KRb3Ta4O12 (space group Cm) was studied in DFT (LDA) (remark: doubtful: it includes the strain energy of another functional's geometry), where its energy of mixing from RbTaO3 and KTaO3 in the C2/m structure equals 0.055 meV/atom.